Within PBEsol+DMFT, ordered Mo$_{0.375}$W$_{0.625}$ in Im$\bar{3}$m, no. 229 is found to have a largest lasting moment of a d shell in the paramagnet of 0.066 μB, a largest instantaneous moment of a d shell of 1.713 μB and a mass enhancement of the quasiparticles of 1.044.
Within PBEsol+DMFT, CoSc2O in R-3m is found to have a largest lasting moment of a d shell in the paramagnet of 0.264 μB, a largest instantaneous moment of a d shell of 1.433 μB and a mass enhancement of the quasiparticles of 1.302.
MnMgSe$_2$ in P$\bar{4}$m2, no. 115 (+1% biaxial strain in the (001) plane) was studied in PBEsol+DMFT, where its largest lasting moment of a d shell in the paramagnet equals 4.807 μB and its largest instantaneous moment of a d shell equals 4.827 μB.
Within PBEsol+DMFT, L10 MnGa in P4/mmm (+1% uniaxial strain along [110]) (remark: not the ground state) is found to have a largest lasting moment of a d shell in the paramagnet of 2.393 μB and a largest instantaneous moment of a d shell of 2.861 μB.